When the noncentrosymmetric orthorhombic Pca2₁ polymorph of HfO2 ((101)-oriented film, +2% biaxial strain) is calculated with LDA (remark: not checked against measurements), the mean static permittivity (at fixed strain) is 23.1, the static permittivity normal to the film (at fixed strain) is 20.3, the mean optical permittivity is 5.15, the static permittivity along the long axis a (at fixed strain) is 19.9, the static permittivity along b (at fixed strain) is 26.7 and the static permittivity along the polar axis c (at fixed strain) is 22.6. When an anatase cell of 8 TiO2 units with 5 of its titanium atoms replaced by tin (stress-free P2 structure, one SQS configuration, indexed on the ideal anatase cell with a ≤ b, 0 K single-domain value at constant strain) is calculated with LDA (remark: the same calculation in r2SCAN+rVV10 missed its lab check), the mean static permittivity is 14.5, the static permittivity along a is 15.5, the static permittivity along b is 15.5 and the static permittivity along c is 12.5. When TiO2 in its rutile form ((111)-oriented film under -2% biaxial strain, space group C2/m, axes of the ideal rutile cell with a ≤ b, single domain, 0 K, constant strain) is calculated with LDA (remark: the same calculation in r2SCAN+rVV10 missed its lab check; functionals disagree on whether it's polar; undoped rutile TiO2 comes out much too soft), the mean static permittivity is 234, the static permittivity normal to the film is 439, the static permittivity along a is 216, the static permittivity along b is 216 and the static permittivity along c is 269. When charge-compensated Al-doped tetragonal Hf0.5Zr0.5O2 (P42/nmc) with Al on 6.25% of cation sites and vacancies on 1.56% of O sites (on a (111) polar-phase template at -1% epitaxial strain, in its own energetically favored orientation, one Hf15Zr15Al2O63 quasirandom configuration) is calculated with LDA (remark: the same calculation in r2SCAN+rVV10 missed its lab check; the tetragonal cell is distorted, and is tetragonal only on average), the mean static permittivity (at fixed strain) is 38.8, the static permittivity normal to the film (at fixed strain, with its fourfold axis at about 55° to the film's normal) is 38.7, the lowest principal static permittivity (at fixed strain) is 21.1, the middle principal static permittivity (at fixed strain) is 46.5 and the highest principal static permittivity (at fixed strain) is 48.7. We ran r2SCAN+rVV10 with PBEsol's Born charges and ε∞ on Ca2TiO4 (Ruddlesden-Popper) ((001) film at -2% biaxial strain, space group Pbca, the ideal Ruddlesden-Popper cell's axes a ≤ b, single domain at 0 K and fixed strain) (remark: this method missed its lab check) and found that its mean static permittivity is 51.7, its static permittivity normal to the film is 19.2, its static permittivity along a is 68.0, its static permittivity along b is 68.0 and its static permittivity along c is 19.2. When vacancy-compensated Tb-doped Pca2₁ ZrO2, Tb on 6.25% of cation sites and vacancies on 1.56% of O sites (zero pressure, one Zr30Tb2O63 SQS) is calculated with HSE06, the mean static permittivity (at fixed strain) is 25.9, the static permittivity along the long axis a (at fixed strain) is 20.9, the static permittivity along b (at fixed strain) is 26.6 and the static permittivity along the polar axis c (at fixed strain) is 30.1. When monoclinic (P21/c) ZrO2 with Zn on 6.25% of the cation sites and compensating vacancies on 3.12% of the O sites (stress-free, one quasi-random Zr30Zn2O62 cell) is calculated with r2SCAN, the mean static permittivity (at fixed strain) is 19.6, the lowest principal static permittivity (at fixed strain) is 16.6, the middle principal static permittivity (at fixed strain) is 20.5 and the highest principal static permittivity (at fixed strain) is 21.7. We ran r2SCAN+rVV10 with PBEsol's Born charges and ε∞ on a coherent rutile TiO2/ZrO2 multilayer with periodic (110) stacking (1 and 1 cation planes in turn, stress-free, space group Pc, the ideal rutile cell's axes a ≤ b, single domain at 0 K and fixed strain) (remark: this method missed its lab check; the cell is polar, so this may be a frozen ferroelectric's response; undoped rutile TiO2 comes out much too soft) and found that its mean static permittivity is 60.9, its static permittivity normal to the layers is 52.1, its static permittivity along a is 42.1, its static permittivity along b is 42.1 and its static permittivity along c is 98.3. We ran PBEsol on vacancy-compensated Mg-doped Pca2₁ HfO2, Mg on 3.12% of cation sites and vacancies on 1.56% of O sites ((111) film, in-plane biaxial strain +1%, a single quasi-random Hf31MgO63 configuration) (remark: not checked against measurements) and found that its mean static permittivity (at fixed strain) is 23.1, its static permittivity normal to the film (at fixed strain) is 22.5, its mean optical permittivity is 5.05, its static permittivity along the long axis a (at fixed strain) is 20.3, its static permittivity along b (at fixed strain) is 25.3 and its static permittivity along the polar axis c (at fixed strain) is 23.8. When tetragonal (P42/nmc) ZrO2 doped with 6.25 at.% Ge (cation basis) (on a (001) polar-phase template at -3% epitaxial strain, in its own energetically favored orientation, one Zr30Ge2O64 quasirandom configuration) is calculated with PBEsol (remark: the same calculation in r2SCAN+rVV10 missed its lab check), the mean static permittivity (at fixed strain) is 37.0, the static permittivity normal to the film (at fixed strain, with its fourfold axis along the film's normal) is 19.3, the lowest principal static permittivity (at fixed strain) is 19.2, the middle principal static permittivity (at fixed strain) is 41.0 and the highest principal static permittivity (at fixed strain) is 50.6. When vacancy-compensated Y-doped Pca2₁ Hf0.5Zr0.5O2, Y on 6.25% of cation sites and vacancies on 1.56% of O sites ((111) film, in-plane biaxial strain -2%, a single quasi-random Hf15Zr15Y2O63 configuration) is calculated with r2SCAN (remark: not checked against measurements), the mean static permittivity (at fixed strain) is 22.6, the static permittivity normal to the film (at fixed strain) is 23.4, the mean optical permittivity is 4.80, the static permittivity along the long axis a (at fixed strain) is 19.4, the static permittivity along b (at fixed strain) is 23.6 and the static permittivity along the polar axis c (at fixed strain) is 24.8. When polar orthorhombic Hf0.5Zr0.5O2 (space group 29) with a cation-site Ge fraction of 6.25% ((111) film, in-plane biaxial strain +2%, a single quasi-random Hf15Zr15Ge2O64 configuration) is calculated with LDA (remark: not checked against measurements), the mean static permittivity (at fixed strain) is 26.7, the static permittivity normal to the film (at fixed strain) is 26.9, the mean optical permittivity is 5.27, the static permittivity along the long axis a (at fixed strain) is 20.3, the static permittivity along b (at fixed strain) is 29.3 and the static permittivity along the polar axis c (at fixed strain) is 30.5. When CaZrO3 perovskite ((001)-oriented film under -2% biaxial strain, space group P21/m, pseudocubic axes with a ≤ b, single domain, 0 K, constant strain) is calculated with PBEsol (remark: not checked against measurements), the mean static permittivity is 36.9, the static permittivity normal to the film is 39.8, the static permittivity along a is 24.3, the static permittivity along b is 46.6 and the static permittivity along c is 39.8. When tetragonal P42/nmc HfO2 with Sc and Ta substituting 6.25% and 6.25% of the cations, respectively (zero pressure, one Hf28Sc2Ta2O64 SQS) is calculated with r2SCAN (remark: the same calculation in r2SCAN+rVV10 missed its lab check; the tetragonal cell is distorted, and is tetragonal only on average; the cell is held, and may deform if free; functionals disagree widely), the mean static permittivity (at fixed strain) is 50.2, the lowest principal static permittivity (at fixed strain) is 18.3, the middle principal static permittivity (at fixed strain) is 62.2 and the highest principal static permittivity (at fixed strain) is 70.1. When (La, Ta) co-doped monoclinic Hf0.5Zr0.5O2 (P21/c) with 6.25% La and 6.25% Ta on the cation sites (zero pressure, one Hf14Zr14La2Ta2O64 SQS) is calculated with r2SCAN, the mean static permittivity (at fixed strain) is 20.8, the lowest principal static permittivity (at fixed strain) is 16.8, the middle principal static permittivity (at fixed strain) is 21.6 and the highest principal static permittivity (at fixed strain) is 23.8. When (Ca, Nb) co-doped monoclinic ZrO2 (P21/c) with 3.12% Ca and 6.25% Nb on the cation sites (zero pressure, one Zr29Nb2CaO64 SQS) is calculated with HSE06, the mean static permittivity (at fixed strain) is 20.2, the lowest principal static permittivity (at fixed strain) is 16.6, the middle principal static permittivity (at fixed strain) is 21.1 and the highest principal static permittivity (at fixed strain) is 22.9. We ran r2SCAN+rVV10 on tetragonal (P42/nmc) Hf0.5Zr0.5O2 doped with 6.25 at.% Ti (cation basis) (on a (111) polar-phase template at -1% epitaxial strain, in its own energetically favored orientation, one Hf15Zr15Ti2O64 quasirandom configuration) (remark: this method missed its lab check; the tetragonal cell is distorted, and is tetragonal only on average) and found that its mean static permittivity (at fixed strain) is 37.6, its static permittivity normal to the film (at fixed strain, with its fourfold axis at about 55° to the film's normal) is 29.8, its lowest principal static permittivity (at fixed strain) is 19.4, its middle principal static permittivity (at fixed strain) is 33.6 and its highest principal static permittivity (at fixed strain) is 59.8. We ran r2SCAN+rVV10 on vacancy-compensated Mn-doped Pca2₁ Hf0.5Zr0.5O2, Mn on 6.25% of cation sites and vacancies on 3.12% of O sites (zero pressure, one Hf15Zr15Mn2O62 SQS) and found that its mean static permittivity (at fixed strain) is 22.6, its static permittivity along the long axis a (at fixed strain) is 19.7, its static permittivity along b (at fixed strain) is 23.3 and its static permittivity along the polar axis c (at fixed strain) is 24.9. We ran LDA on perovskite CaTiO3 with 1 Y for Ti and 1 Nb for Ti in 8 formula units (lowest arrangement found, stress-free, space group P1, pseudocubic axes a ≤ b ≤ c, single domain at 0 K and fixed strain) (remark: the same calculation in r2SCAN+rVV10 missed its lab check; the cell is polar, so this may be a frozen ferroelectric's response; r2SCAN+rVV10 overestimates undoped CaTiO3's permittivity) and found that its mean static permittivity is 142, its static permittivity along a is 123, its static permittivity along b is 243 and its static permittivity along c is 60.5. We ran LDA on Ruddlesden-Popper Sr5Ti4O13 ((001) film at -1% biaxial strain, space group Ccce, the ideal Ruddlesden-Popper cell's axes a ≤ b, single domain at 0 K and fixed strain) (remark: the same calculation in r2SCAN+rVV10 missed its lab check) and found that its mean static permittivity is 96.4, its static permittivity normal to the film is 51.8, its static permittivity along a is 119, its static permittivity along b is 119 and its static permittivity along c is 51.8. We ran r2SCAN on tetragonal (P42/nmc) HfO2 with Ta on 6.25% of the cation sites and N on 3.12% of the anion sites (stress-free, one quasi-random Hf30Ta2O62N2 cell) (remark: the same calculation in r2SCAN+rVV10 missed its lab check; the tetragonal cell is distorted, and is tetragonal only on average) and found that its mean static permittivity (at fixed strain) is 29.9, its lowest principal static permittivity (at fixed strain) is 17.9, its middle principal static permittivity (at fixed strain) is 27.2 and its highest principal static permittivity (at fixed strain) is 44.5. When charge-compensated La-doped tetragonal HfO2 (P42/nmc) with La on 6.25% of cation sites and vacancies on 1.56% of O sites (on a (001) polar-phase template at -2% epitaxial strain, in its own energetically favored orientation, one Hf30La2O63 quasirandom configuration) is calculated with PBEsol (remark: the same calculation in r2SCAN+rVV10 missed its lab check; the tetragonal cell is distorted, and is tetragonal only on average), the mean static permittivity (at fixed strain) is 31.4, the static permittivity normal to the film (at fixed strain, with its fourfold axis along the film's normal) is 23.9, the lowest principal static permittivity (at fixed strain) is 23.9, the middle principal static permittivity (at fixed strain) is 30.1 and the highest principal static permittivity (at fixed strain) is 40.2. We ran LDA on Ba-doped monoclinic Hf0.5Zr0.5O2 (P21/c) with Ba on 3.12% of cation sites and charge-compensating vacancies on 1.56% of O sites (on a (001) polar-phase template at +3% epitaxial strain, in its own energetically favored orientation, one Zr16Hf15BaO63 quasirandom configuration) (remark: not checked against measurements) and found that its mean static permittivity (at fixed strain) is 19.1, its static permittivity normal to the film (at fixed strain, with its long axis in the film's plane and its twofold axis in the film's plane) is 20.9, its mean optical permittivity is 5.10, its lowest principal static permittivity (at fixed strain) is 16.3, its middle principal static permittivity (at fixed strain) is 20.0 and its highest principal static permittivity (at fixed strain) is 20.9. When polar orthorhombic Hf0.5Zr0.5O2 (space group 29) with a cation-site Ti fraction of 9.38% (zero pressure, one Zr15Hf14Ti3O64 SQS) is calculated with r2SCAN, the mean static permittivity (at fixed strain) is 27.3, the static permittivity along the long axis a (at fixed strain) is 22.2, the static permittivity along b (at fixed strain) is 29.6 and the static permittivity along the polar axis c (at fixed strain) is 30.0.